First-principles data

hexagonal BaGeSi3O9 (P-6c2), Al_Ge defect
functional: hybrid DFT (HSE06)
remark: further charges may be stable
transition level above valence band (0/-1): 0.80 eV
transition level below conduction band (0/-1): 5.20 eV

CuAlBr<sub>4</sub> (copper(I) tetrabromoaluminate) (P-42c, tetragonal), Tm incorporated on the Cu sublattice
functional: r²SCAN+rVV10 with HSE06 band edges
remark: 4f levels left out
transition level above valence band (+2/+1): 1.67 eV
transition level below conduction band (+2/+1): 2.31 eV
transition level above valence band (+1/0): 1.91 eV
transition level below conduction band (+1/0): 2.08 eV
transition level above valence band (0/-2): 3.62 eV
transition level below conduction band (0/-2): 0.36 eV

monoclinic ordered CuAlTe0.5S1.5 (C2), Mg_Cu defect
functional: hybrid DFT (HSE06)
remark: further charges may be stable
transition level above valence band (+1/-1): 2.14 eV
transition level below conduction band (+1/-1): 0.24 eV

monoclinic C17H15CdNO6 (C2/c), V_H defect, site 8f at 0.14 0.41 0.91
functional: r²SCAN+rVV10 with HSE06 band edges
transition level above valence band (+1/0): 1.60 eV
transition level below conduction band (+1/0): 2.67 eV